Relaxed structures from a DFT study of these cases:
- atomic H on the N-terminated ε-TaN(10-11) surface; 1.2 H atoms/nm²
- subsurface interstitial H under the N-terminated ε-TaN(10-11) surface; 1.2 H atoms/nm²
- inward diffusion of H at the N-terminated ε-TaN(10-11) surface; 1.2 H atoms/nm²
- outward diffusion of H at the N-terminated ε-TaN(10-11) surface; 1.2 H atoms/nm²
- the transition state for diffusion of H into the N-terminated ε-TaN(10-11) surface; 1.2 H atoms/nm²

They can include metastable forms, forms that only their symmetry keeps from distorting, and reference structures, such as a clean host or a free molecule. Many lattices were held, and may come from another functional. Learned potentials proposed many of the starting structures, and made any amorphous part.

A slab (1 H, 45 N and 45 Ta atoms), relaxed in rev-vdW-DF2 with the first 33 atoms held:
91
Lattice="9.488 0 0 -3.4012 8.8574 0 0 0 25.2" pbc="T T F"
N 0.359 2.33 5.5
N 5.551 5.282 5.5
N 1.255 8.235 5.5
Ta 6.535 0.306 6.053
Ta 2.239 3.258 6.053
Ta -2.057 6.211 6.053
Ta 0.359 0.523 6.462
N 7.238 2.316 6.462
Ta 5.551 3.475 6.462
N 2.942 5.268 6.462
Ta 1.254 6.428 6.462
N -1.355 8.221 6.462
Ta 3.671 0.74 6.87
Ta -0.625 3.692 6.87
Ta 4.566 6.645 6.87
N 3.864 2.828 7.423
N -0.433 5.78 7.423
N 4.759 8.732 7.423
N 5.551 0.68 7.949
N 1.254 3.633 7.949
N 6.446 6.585 7.949
Ta 7.431 1.608 8.502
Ta 3.134 4.561 8.502
Ta -1.162 7.513 8.502
N 2.942 0.666 8.91
Ta 1.254 1.825 8.91
N -1.355 3.619 8.91
Ta 6.446 4.778 8.91
N 3.837 6.571 8.91
Ta 2.15 7.73 8.91
Ta 4.566 2.043 9.318
Ta 0.27 4.995 9.318
Ta 5.462 7.948 9.318
N -0.429 1.178 9.878
N 4.763 4.131 9.877
N 0.466 7.085 9.876
N 6.446 1.98 10.406
N 2.15 4.933 10.403
N -2.148 7.884 10.407
Ta 8.328 2.914 10.949
Ta 4.033 5.868 10.951
Ta -0.267 8.82 10.953
Ta 6.453 0.178 11.365
N 3.835 1.971 11.367
Ta 2.151 3.127 11.356
N -0.457 4.925 11.362
Ta -2.144 6.078 11.361
N 4.735 7.878 11.369
Ta 0.271 0.396 11.779
Ta 5.464 3.345 11.776
Ta 1.172 6.305 11.771
N 0.467 2.484 12.321
N 5.658 5.436 12.323
N 1.361 8.397 12.321
N 3.051 6.243 12.845
N 2.149 0.328 12.856
N 7.349 3.288 12.851
Ta 4.024 1.264 13.422
Ta -0.26 4.217 13.409
Ta 4.932 7.17 13.424
N 9.031 0.318 13.825
Ta 7.351 1.484 13.819
N 4.733 3.268 13.814
Ta 3.053 4.428 13.794
N 0.448 6.223 13.797
Ta -1.25 7.371 13.815
Ta 1.157 1.692 14.235
Ta 6.351 4.648 14.228
Ta 2.063 7.609 14.224
N 1.364 3.783 14.749
N 5.655 0.845 14.762
N 6.539 6.732 14.772
N 3.03 1.584 15.301
N -1.232 4.564 15.259
N 3.941 7.506 15.298
Ta 4.936 2.636 15.903
Ta 0.678 5.598 15.864
Ta 5.852 8.536 15.906
N 5.572 4.613 16.239
Ta 3.871 5.653 16.213
Ta -0.423 8.587 16.229
N 0.419 1.689 16.303
Ta 8.169 2.762 16.318
N 1.339 7.59 16.281
Ta 6.386 0.145 16.558
Ta 2.067 3.085 16.556
Ta -2.146 5.956 16.585
N 6.48 2.028 17.143
N 2.221 4.979 17.119
N -2.061 7.891 17.122
H 7.769 4.304 17.612

A slab (1 H, 45 N and 45 Ta atoms), relaxed in rev-vdW-DF2 with the first 33 atoms held:
91
Lattice="9.488 0 0 -3.4012 8.8574 0 0 0 25.2" pbc="T T F"
N 0.359 2.33 5.5
N 5.551 5.282 5.5
N 1.255 8.235 5.5
Ta 6.535 0.306 6.053
Ta 2.239 3.258 6.053
Ta -2.057 6.211 6.053
Ta 0.359 0.523 6.462
N 7.238 2.316 6.462
Ta 5.551 3.475 6.462
N 2.942 5.268 6.462
Ta 1.254 6.428 6.462
N -1.355 8.221 6.462
Ta 3.671 0.74 6.87
Ta -0.625 3.692 6.87
Ta 4.566 6.645 6.87
N 3.864 2.828 7.423
N -0.433 5.78 7.423
N 4.759 8.732 7.423
N 5.551 0.68 7.949
N 1.254 3.633 7.949
N 6.446 6.585 7.949
Ta 7.431 1.608 8.502
Ta 3.134 4.561 8.502
Ta -1.162 7.513 8.502
N 2.942 0.666 8.91
Ta 1.254 1.825 8.91
N -1.355 3.619 8.91
Ta 6.446 4.778 8.91
N 3.837 6.571 8.91
Ta 2.15 7.73 8.91
Ta 4.566 2.043 9.318
Ta 0.27 4.995 9.318
Ta 5.462 7.948 9.318
N -0.429 1.18 9.877
N 4.762 4.132 9.88
N 0.466 7.083 9.878
N 6.444 1.98 10.407
N 2.149 4.931 10.405
N -2.147 7.886 10.404
Ta 8.324 2.915 10.951
Ta 4.031 5.866 10.95
Ta -0.266 8.82 10.952
Ta 6.446 0.176 11.363
N 3.837 1.971 11.369
Ta 2.149 3.125 11.361
N -0.457 4.923 11.367
Ta -2.137 6.082 11.358
N 4.732 7.878 11.367
Ta 0.273 0.399 11.774
Ta 5.461 3.35 11.777
Ta 1.166 6.299 11.777
N 0.461 2.486 12.322
N 5.667 5.446 12.324
N 1.359 8.391 12.326
N 3.042 6.241 12.847
N 2.154 0.336 12.852
N 7.341 3.285 12.855
Ta 4.028 1.263 13.425
Ta -0.269 4.215 13.422
Ta 4.937 7.195 13.409
N 9.031 0.314 13.812
Ta 7.345 1.472 13.813
N 4.734 3.257 13.82
Ta 3.025 4.405 13.798
N 0.444 6.213 13.817
Ta -1.233 7.38 13.807
Ta 1.157 1.694 14.231
Ta 6.375 4.643 14.23
Ta 2.057 7.6 14.23
H 4.503 5.463 14.461
N 5.65 0.834 14.765
N 1.346 3.782 14.767
N 6.559 6.746 14.754
N 3.031 1.6 15.301
N -1.266 4.549 15.297
N 3.929 7.513 15.297
Ta 4.941 2.641 15.906
Ta 0.632 5.585 15.903
Ta 5.841 8.542 15.901
Ta 8.176 2.701 16.236
Ta -0.406 8.608 16.233
N 0.428 1.666 16.291
N 5.62 4.628 16.315
Ta 3.859 5.671 16.296
N 1.332 7.566 16.29
Ta 6.373 0.128 16.567
Ta 2.069 3.078 16.565
Ta -2.225 6.041 16.567
N 6.523 2.031 17.125
N 2.209 4.985 17.141
N -2.066 7.942 17.119

A slab (1 H, 45 N and 45 Ta atoms), relaxed in rev-vdW-DF2 with the first 33 atoms held:
91
Lattice="9.488 0 0 -3.4012 8.8574 0 0 0 25.2" pbc="T T F"
N 0.359 2.33 5.5
N 5.551 5.282 5.5
N 1.255 8.235 5.5
Ta 6.535 0.306 6.053
Ta 2.239 3.258 6.053
Ta -2.057 6.211 6.053
Ta 0.359 0.523 6.462
N 7.238 2.316 6.462
Ta 5.551 3.475 6.462
N 2.942 5.268 6.462
Ta 1.254 6.428 6.462
N -1.355 8.221 6.462
Ta 3.671 0.74 6.87
Ta -0.625 3.692 6.87
Ta 4.566 6.645 6.87
N 3.864 2.828 7.423
N -0.433 5.78 7.423
N 4.759 8.732 7.423
N 5.551 0.68 7.949
N 1.254 3.633 7.949
N 6.446 6.585 7.949
Ta 7.431 1.608 8.502
Ta 3.134 4.561 8.502
Ta -1.162 7.513 8.502
N 2.942 0.666 8.91
Ta 1.254 1.825 8.91
N -1.355 3.619 8.91
Ta 6.446 4.778 8.91
N 3.837 6.571 8.91
Ta 2.15 7.73 8.91
Ta 4.566 2.043 9.318
Ta 0.27 4.995 9.318
Ta 5.462 7.948 9.318
N -0.429 1.179 9.879
N 4.762 4.132 9.878
N 0.467 7.085 9.878
N 6.444 1.981 10.405
N 2.148 4.933 10.405
N -2.147 7.885 10.405
Ta 8.328 2.915 10.95
Ta 4.029 5.867 10.951
Ta -0.266 8.821 10.952
Ta 6.452 0.172 11.357
N 3.837 1.973 11.369
Ta 2.151 3.129 11.364
N -0.457 4.924 11.368
Ta -2.141 6.08 11.359
N 4.735 7.873 11.364
Ta 0.274 0.395 11.777
Ta 5.46 3.349 11.777
Ta 1.167 6.304 11.776
N 0.464 2.487 12.328
N 5.658 5.441 12.324
N 1.361 8.395 12.322
N 7.348 3.287 12.84
N 2.155 0.336 12.853
N 3.046 6.244 12.851
Ta 4.031 1.269 13.42
Ta -0.271 4.222 13.423
Ta 4.923 7.172 13.42
N 9.041 0.306 13.816
Ta 7.36 1.451 13.782
N 4.727 3.276 13.827
Ta 3.045 4.435 13.81
N 0.438 6.22 13.817
Ta -1.241 7.382 13.81
Ta 1.165 1.696 14.233
Ta 6.341 4.672 14.222
Ta 2.052 7.603 14.229
N 5.657 0.835 14.757
N 1.355 3.79 14.764
N 6.549 6.746 14.761
H 6.759 2.835 15.01
N 3.035 1.602 15.293
N -1.256 4.567 15.299
N 3.927 7.513 15.292
Ta 4.899 2.637 15.923
Ta 0.64 5.59 15.898
Ta 5.837 8.539 15.9
Ta 3.874 5.675 16.235
Ta -0.413 8.617 16.239
N 0.445 1.663 16.302
Ta 8.216 2.711 16.27
N 5.609 4.633 16.28
N 1.322 7.581 16.283
Ta 6.375 0.147 16.563
Ta 2.085 3.092 16.57
Ta -2.231 6.044 16.574
N 6.529 2.04 17.14
N 2.221 4.997 17.117
N -2.066 7.933 17.131

A slab (1 H, 45 N and 45 Ta atoms), relaxed in rev-vdW-DF2 with the first 33 atoms held:
91
Lattice="9.488 0 0 -3.4012 8.8574 0 0 0 25.2" pbc="T T F"
N 0.359 2.33 5.5
N 5.551 5.282 5.5
N 1.255 8.235 5.5
Ta 6.535 0.306 6.053
Ta 2.239 3.258 6.053
Ta -2.057 6.211 6.053
Ta 0.359 0.523 6.462
N 7.238 2.316 6.462
Ta 5.551 3.475 6.462
N 2.942 5.268 6.462
Ta 1.254 6.428 6.462
N -1.355 8.221 6.462
Ta 3.671 0.74 6.87
Ta -0.625 3.692 6.87
Ta 4.566 6.645 6.87
N 3.864 2.828 7.423
N -0.433 5.78 7.423
N 4.759 8.732 7.423
N 5.551 0.68 7.949
N 1.254 3.633 7.949
N 6.446 6.585 7.949
Ta 7.431 1.608 8.502
Ta 3.134 4.561 8.502
Ta -1.162 7.513 8.502
N 2.942 0.666 8.91
Ta 1.254 1.825 8.91
N -1.355 3.619 8.91
Ta 6.446 4.778 8.91
N 3.837 6.571 8.91
Ta 2.15 7.73 8.91
Ta 4.566 2.043 9.318
Ta 0.27 4.995 9.318
Ta 5.462 7.948 9.318
N -0.429 1.179 9.881
N 4.763 4.134 9.881
N 0.465 7.085 9.879
N 6.447 1.982 10.396
N 2.147 4.934 10.407
N -2.148 7.885 10.408
Ta 8.326 2.917 10.954
Ta 4.027 5.869 10.952
Ta -0.268 8.821 10.951
Ta 6.458 0.15 11.338
N 3.832 1.981 11.376
Ta 2.146 3.131 11.364
N -0.458 4.924 11.369
Ta -2.141 6.081 11.363
N 4.739 7.87 11.367
Ta 0.273 0.398 11.78
Ta 5.455 3.378 11.771
Ta 1.165 6.302 11.778
N 0.461 2.488 12.328
N 5.656 5.441 12.324
N 1.353 8.386 12.323
H 5.88 1.525 12.584
N 2.151 0.336 12.859
N 7.352 3.297 12.86
N 3.047 6.244 12.854
Ta 3.997 1.268 13.44
Ta -0.264 4.223 13.425
Ta 4.926 7.169 13.428
N 9.038 0.309 13.825
Ta 7.376 1.478 13.843
N 4.729 3.267 13.812
Ta 3.05 4.434 13.812
N 0.441 6.221 13.818
Ta -1.242 7.378 13.816
Ta 1.157 1.7 14.238
Ta 6.351 4.651 14.238
Ta 2.055 7.607 14.234
N 5.656 0.84 14.776
N 1.357 3.794 14.765
N 6.55 6.742 14.767
N 3.032 1.599 15.301
N -1.259 4.553 15.301
N 3.933 7.508 15.302
Ta 4.944 2.642 15.906
Ta 0.649 5.595 15.902
Ta 5.843 8.543 15.909
Ta 3.886 5.659 16.234
Ta -0.412 8.608 16.243
N 0.438 1.676 16.304
Ta 8.186 2.712 16.251
N 5.626 4.624 16.295
N 1.329 7.581 16.292
Ta 6.377 0.14 16.571
Ta 2.079 3.092 16.567
Ta -2.212 6.036 16.566
N 6.524 2.04 17.131
N 2.232 4.992 17.123
N -2.067 7.938 17.129

A slab (1 H, 45 N and 45 Ta atoms), relaxed in rev-vdW-DF2 with the first 33 atoms held:
91
Lattice="9.488 0 0 -3.4012 8.8574 0 0 0 25.2" pbc="T T F"
N 0.359 2.33 5.5
N 5.551 5.282 5.5
N 1.255 8.235 5.5
Ta 6.535 0.306 6.053
Ta 2.239 3.258 6.053
Ta -2.057 6.211 6.053
Ta 0.359 0.523 6.462
N 7.238 2.316 6.462
Ta 5.551 3.475 6.462
N 2.942 5.268 6.462
Ta 1.254 6.428 6.462
N -1.355 8.221 6.462
Ta 3.671 0.74 6.87
Ta -0.625 3.692 6.87
Ta 4.566 6.645 6.87
N 3.864 2.828 7.423
N -0.433 5.78 7.423
N 4.759 8.732 7.423
N 5.551 0.68 7.949
N 1.254 3.633 7.949
N 6.446 6.585 7.949
Ta 7.431 1.608 8.502
Ta 3.134 4.561 8.502
Ta -1.162 7.513 8.502
N 2.942 0.666 8.91
Ta 1.254 1.825 8.91
N -1.355 3.619 8.91
Ta 6.446 4.778 8.91
N 3.837 6.571 8.91
Ta 2.15 7.73 8.91
Ta 4.566 2.043 9.318
Ta 0.27 4.995 9.318
Ta 5.462 7.948 9.318
N -0.429 1.178 9.88
N 4.761 4.129 9.877
N 0.473 7.087 9.884
N 6.445 1.98 10.407
N 2.148 4.931 10.41
N -2.155 7.885 10.402
Ta -0.26 8.845 10.938
Ta 8.325 2.911 10.954
Ta 4.03 5.865 10.953
Ta 6.455 0.174 11.362
N 3.836 1.97 11.37
Ta 2.149 3.123 11.367
N -0.46 4.911 11.367
Ta -2.171 6.056 11.35
N 4.735 7.874 11.371
Ta 0.272 0.396 11.782
Ta 5.46 3.347 11.78
Ta 1.195 6.289 11.778
H -0.662 7.128 11.997
N 0.461 2.485 12.329
N 5.647 5.434 12.329
N 1.363 8.392 12.319
N 2.15 0.341 12.863
N 7.341 3.287 12.855
N 3.046 6.236 12.855
Ta 4.03 1.265 13.431
Ta -0.269 4.216 13.428
Ta 4.92 7.172 13.427
N 9.031 0.311 13.821
Ta 7.35 1.474 13.813
N 4.733 3.263 13.819
Ta 3.051 4.421 13.816
N 0.442 6.213 13.829
Ta -1.25 7.384 13.857
Ta 1.157 1.698 14.237
Ta 6.349 4.645 14.238
Ta 2.055 7.604 14.238
N 5.653 0.837 14.766
N 1.355 3.79 14.767
N 6.539 6.74 14.775
N 3.034 1.597 15.305
N -1.264 4.552 15.304
N 3.928 7.503 15.302
Ta 4.938 2.638 15.904
Ta 0.647 5.592 15.909
Ta 5.832 8.543 15.909
Ta 8.175 2.704 16.237
Ta 3.879 5.656 16.237
N 0.429 1.674 16.292
N 5.62 4.625 16.293
N 1.324 7.581 16.296
Ta -0.422 8.611 16.251
Ta 6.374 0.134 16.565
Ta 2.077 3.086 16.567
Ta -2.222 6.037 16.572
N 6.519 2.035 17.125
N 2.225 4.988 17.127
N -2.079 7.939 17.137

A slab (1 H, 45 N and 45 Ta atoms), relaxed in rev-vdW-DF2 with the first 33 atoms held:
91
Lattice="9.488 0 0 -3.4012 8.8574 0 0 0 25.2" pbc="T T F"
N 0.359 2.33 5.5
N 5.551 5.282 5.5
N 1.255 8.235 5.5
Ta 6.535 0.306 6.053
Ta 2.239 3.258 6.053
Ta -2.057 6.211 6.053
Ta 0.359 0.523 6.462
N 7.238 2.316 6.462
Ta 5.551 3.475 6.462
N 2.942 5.268 6.462
Ta 1.254 6.428 6.462
N -1.355 8.221 6.462
Ta 3.671 0.74 6.87
Ta -0.625 3.692 6.87
Ta 4.566 6.645 6.87
N 3.864 2.828 7.423
N -0.433 5.78 7.423
N 4.759 8.732 7.423
N 5.551 0.68 7.949
N 1.254 3.633 7.949
N 6.446 6.585 7.949
Ta 7.431 1.608 8.502
Ta 3.134 4.561 8.502
Ta -1.162 7.513 8.502
N 2.942 0.666 8.91
Ta 1.254 1.825 8.91
N -1.355 3.619 8.91
Ta 6.446 4.778 8.91
N 3.837 6.571 8.91
Ta 2.15 7.73 8.91
Ta 4.566 2.043 9.318
Ta 0.27 4.995 9.318
Ta 5.462 7.948 9.318
N -0.429 1.178 9.879
N 4.763 4.13 9.88
N 0.466 7.084 9.88
N 6.445 1.978 10.408
N 2.149 4.933 10.407
N -2.148 7.89 10.401
Ta 8.325 2.91 10.953
Ta 4.029 5.867 10.952
Ta -0.263 8.822 10.952
Ta -2.151 6.083 11.328
Ta 6.45 0.172 11.366
N 3.839 1.971 11.371
Ta 2.156 3.127 11.361
N -0.454 4.919 11.359
N 4.736 7.875 11.37
Ta 0.271 0.397 11.779
Ta 5.465 3.345 11.778
Ta 1.168 6.3 11.781
N 0.468 2.487 12.327
N 5.649 5.438 12.321
N 1.36 8.392 12.328
N 2.157 0.342 12.855
N 7.346 3.277 12.866
N 3.05 6.24 12.853
H -1.705 5.63 13.179
Ta 4.033 1.265 13.428
Ta -0.251 4.191 13.433
Ta 4.927 7.166 13.427
N 9.039 0.308 13.82
Ta 7.355 1.464 13.819
N 4.737 3.264 13.821
Ta 3.055 4.429 13.812
N 0.45 6.219 13.825
Ta -1.229 7.41 13.834
Ta 1.166 1.695 14.235
Ta 2.06 7.599 14.235
Ta 6.331 4.63 14.253
N 5.656 0.831 14.767
N 1.359 3.787 14.764
N 6.544 6.747 14.778
N 3.041 1.6 15.305
N -1.26 4.529 15.298
N 3.934 7.5 15.302
Ta 4.946 2.631 15.905
Ta 0.644 5.585 15.909
Ta 5.844 8.542 15.906
Ta 8.183 2.69 16.247
Ta 3.879 5.653 16.236
Ta -0.406 8.616 16.247
N 0.439 1.665 16.296
N 5.625 4.625 16.291
N 1.33 7.573 16.295
Ta 6.377 0.126 16.567
Ta 2.08 3.081 16.569
Ta -2.205 6.04 16.57
N 6.521 2.03 17.128
N 2.225 4.983 17.126
N -2.064 7.935 17.133

A slab (1 H, 45 N and 45 Ta atoms), relaxed in rev-vdW-DF2 with the first 33 atoms held:
91
Lattice="9.488 0 0 -3.4012 8.8574 0 0 0 25.2" pbc="T T F"
N 0.359 2.33 5.5
N 5.551 5.282 5.5
N 1.255 8.235 5.5
Ta 6.535 0.306 6.053
Ta 2.239 3.258 6.053
Ta -2.057 6.211 6.053
Ta 0.359 0.523 6.462
N 7.238 2.316 6.462
Ta 5.551 3.475 6.462
N 2.942 5.268 6.462
Ta 1.254 6.428 6.462
N -1.355 8.221 6.462
Ta 3.671 0.74 6.87
Ta -0.625 3.692 6.87
Ta 4.566 6.645 6.87
N 3.864 2.828 7.423
N -0.433 5.78 7.423
N 4.759 8.732 7.423
N 5.551 0.68 7.949
N 1.254 3.633 7.949
N 6.446 6.585 7.949
Ta 7.431 1.608 8.502
Ta 3.134 4.561 8.502
Ta -1.162 7.513 8.502
N 2.942 0.666 8.91
Ta 1.254 1.825 8.91
N -1.355 3.619 8.91
Ta 6.446 4.778 8.91
N 3.837 6.571 8.91
Ta 2.15 7.73 8.91
Ta 4.566 2.043 9.318
Ta 0.27 4.995 9.318
Ta 5.462 7.948 9.318
N -0.429 1.179 9.879
N 4.763 4.132 9.878
N 0.467 7.085 9.878
N 6.445 1.982 10.403
N 2.149 4.932 10.406
N -2.148 7.884 10.407
Ta 8.328 2.915 10.951
Ta 4.031 5.868 10.952
Ta -0.267 8.82 10.952
Ta 6.449 0.178 11.362
N 3.837 1.972 11.368
Ta 2.152 3.128 11.362
N -0.457 4.924 11.365
Ta -2.143 6.079 11.361
N 4.733 7.876 11.37
Ta 0.273 0.395 11.777
Ta 5.464 3.348 11.776
Ta 1.168 6.303 11.775
N 0.466 2.486 12.325
N 5.658 5.441 12.323
N 1.36 8.393 12.323
N 2.152 0.335 12.853
N 7.348 3.29 12.85
N 3.05 6.242 12.853
Ta 4.026 1.267 13.42
Ta -0.259 4.22 13.414
Ta 4.925 7.168 13.424
N 9.035 0.306 13.811
Ta 7.346 1.474 13.786
N 4.738 3.265 13.812
Ta 3.058 4.429 13.81
N 0.444 6.217 13.815
Ta -1.236 7.38 13.809
Ta 1.159 1.696 14.234
Ta 6.354 4.65 14.226
Ta 2.056 7.599 14.228
N 5.653 0.839 14.752
N 1.364 3.789 14.759
N 6.56 6.739 14.76
N 3.033 1.603 15.296
N -1.258 4.558 15.281
N 3.932 7.493 15.317
H 7.83 0.931 15.718
Ta 4.941 2.64 15.903
Ta 0.65 5.585 15.898
Ta 5.88 8.508 15.911
Ta 3.892 5.647 16.239
Ta -0.403 8.619 16.237
N 0.437 1.686 16.31
Ta 8.189 2.767 16.279
N 5.635 4.614 16.286
N 1.329 7.569 16.304
Ta 6.326 0.119 16.568
Ta 2.073 3.09 16.566
Ta -2.205 6.021 16.565
N 6.503 2.046 17.132
N 2.233 4.988 17.124
N -2.05 7.931 17.128

A slab (1 H, 45 N and 45 Ta atoms), relaxed in rev-vdW-DF2 with the first 33 atoms held:
91
Lattice="9.488 0 0 -3.4012 8.8574 0 0 0 25.2" pbc="T T F"
N 0.359 2.33 5.5
N 5.551 5.282 5.5
N 1.255 8.235 5.5
Ta 6.535 0.306 6.053
Ta 2.239 3.258 6.053
Ta -2.057 6.211 6.053
Ta 0.359 0.523 6.462
N 7.238 2.316 6.462
Ta 5.551 3.475 6.462
N 2.942 5.268 6.462
Ta 1.254 6.428 6.462
N -1.355 8.221 6.462
Ta 3.671 0.74 6.87
Ta -0.625 3.692 6.87
Ta 4.566 6.645 6.87
N 3.864 2.828 7.423
N -0.433 5.78 7.423
N 4.759 8.732 7.423
N 5.551 0.68 7.949
N 1.254 3.633 7.949
N 6.446 6.585 7.949
Ta 7.431 1.608 8.502
Ta 3.134 4.561 8.502
Ta -1.162 7.513 8.502
N 2.942 0.666 8.91
Ta 1.254 1.825 8.91
N -1.355 3.619 8.91
Ta 6.446 4.778 8.91
N 3.837 6.571 8.91
Ta 2.15 7.73 8.91
Ta 4.566 2.043 9.318
Ta 0.27 4.995 9.318
Ta 5.462 7.948 9.318
N -0.429 1.179 9.878
N 4.762 4.132 9.877
N 0.466 7.084 9.877
N 6.445 1.98 10.406
N 2.149 4.932 10.405
N -2.148 7.885 10.405
Ta 8.327 2.914 10.951
Ta 4.029 5.868 10.952
Ta -0.266 8.82 10.95
Ta 6.449 0.177 11.363
N 3.837 1.972 11.367
Ta 2.151 3.127 11.36
N -0.458 4.924 11.365
Ta -2.144 6.081 11.36
N 4.732 7.878 11.37
Ta 0.271 0.396 11.776
Ta 5.463 3.351 11.775
Ta 1.169 6.301 11.775
N 0.466 2.485 12.324
N 5.656 5.444 12.323
N 1.363 8.395 12.324
N 2.154 0.335 12.848
N 7.345 3.29 12.85
N 3.049 6.242 12.854
Ta 4.026 1.269 13.418
Ta -0.264 4.22 13.414
Ta 4.925 7.173 13.425
N 9.029 0.312 13.818
Ta 7.354 1.48 13.813
N 4.738 3.265 13.812
Ta 3.057 4.426 13.807
N 0.446 6.22 13.812
Ta -1.237 7.382 13.802
Ta 1.158 1.689 14.233
Ta 6.35 4.653 14.223
Ta 2.056 7.604 14.233
N 5.659 0.836 14.762
N 1.36 3.79 14.757
N 6.559 6.749 14.761
N 3.033 1.604 15.295
N -1.265 4.563 15.276
N 3.936 7.494 15.329
Ta 4.952 2.623 15.893
Ta 0.653 5.588 15.891
Ta 5.857 8.515 15.891
Ta 8.186 2.74 16.227
Ta 3.886 5.636 16.225
Ta -0.404 8.618 16.23
N 0.426 1.676 16.289
N 5.631 4.622 16.281
N 1.327 7.572 16.289
Ta 6.352 0.112 16.57
Ta 2.059 3.088 16.567
Ta -2.202 6.027 16.562
N 6.54 2.051 17.101
N 2.228 4.98 17.124
N -2.044 7.926 17.127
H 4.686 8.775 17.42

A slab (1 H, 45 N and 45 Ta atoms), relaxed in rev-vdW-DF2 with the first 33 atoms held:
91
Lattice="9.488 0 0 -3.4012 8.8574 0 0 0 25.2" pbc="T T F"
N 0.359 2.33 5.5
N 5.551 5.282 5.5
N 1.255 8.235 5.5
Ta 6.535 0.306 6.053
Ta 2.239 3.258 6.053
Ta -2.057 6.211 6.053
Ta 0.359 0.523 6.462
N 7.238 2.316 6.462
Ta 5.551 3.475 6.462
N 2.942 5.268 6.462
Ta 1.254 6.428 6.462
N -1.355 8.221 6.462
Ta 3.671 0.74 6.87
Ta -0.625 3.692 6.87
Ta 4.566 6.645 6.87
N 3.864 2.828 7.423
N -0.433 5.78 7.423
N 4.759 8.732 7.423
N 5.551 0.68 7.949
N 1.254 3.633 7.949
N 6.446 6.585 7.949
Ta 7.431 1.608 8.502
Ta 3.134 4.561 8.502
Ta -1.162 7.513 8.502
N 2.942 0.666 8.91
Ta 1.254 1.825 8.91
N -1.355 3.619 8.91
Ta 6.446 4.778 8.91
N 3.837 6.571 8.91
Ta 2.15 7.73 8.91
Ta 4.566 2.043 9.318
Ta 0.27 4.995 9.318
Ta 5.462 7.948 9.318
N -0.429 1.18 9.881
N 4.765 4.13 9.881
N 0.464 7.084 9.877
N 6.446 1.982 10.408
N 2.149 4.934 10.405
N -2.148 7.884 10.406
Ta 4.029 5.863 10.946
Ta -0.271 8.824 10.949
Ta 8.328 2.912 10.957
Ta 6.446 0.174 11.334
N 3.841 1.978 11.367
Ta 2.156 3.132 11.369
N -0.464 4.92 11.369
Ta -2.146 6.079 11.364
N 4.741 7.873 11.362
Ta 0.279 0.395 11.781
Ta 5.466 3.346 11.787
Ta 1.162 6.296 11.765
N 0.468 2.483 12.329
N 5.658 5.436 12.328
N 1.352 8.4 12.3
N 2.159 0.335 12.849
N 3.039 6.244 12.829
N 7.349 3.269 12.875
H 3.513 8.499 13.298
Ta 4.031 1.28 13.421
Ta -0.267 4.207 13.422
Ta 4.946 7.134 13.435
N 9.071 0.287 13.832
N 4.736 3.285 13.831
Ta 3.053 4.451 13.811
N 0.425 6.212 13.808
Ta -1.257 7.385 13.818
Ta 7.37 1.458 13.857
Ta 1.178 1.695 14.235
Ta 6.354 4.657 14.242
Ta 2.007 7.588 14.22
N 5.61 0.851 14.774
N 1.373 3.79 14.764
N 6.529 6.747 14.811
N 3.057 1.614 15.303
N -1.246 4.535 15.286
Ta 4.968 2.653 15.9
Ta 0.676 5.581 15.879
Ta 5.901 8.49 15.92
Ta 8.206 2.699 16.231
N 1.345 7.565 16.235
Ta -0.393 8.61 16.225
N 0.466 1.638 16.301
N 5.619 4.664 16.321
Ta 3.91 5.776 16.296
Ta 6.415 0.039 16.563
Ta 2.115 3.1 16.567
Ta -2.123 5.993 16.58
N 6.571 1.978 17.107
N 2.274 4.998 17.117
N 4.41 7.58 17.129
N -1.986 7.884 17.16
